Calculations on Ag4Sn (space group I4/m) with r²SCAN+rVV10 yield a ΔH_f of 0.01 eV/atom.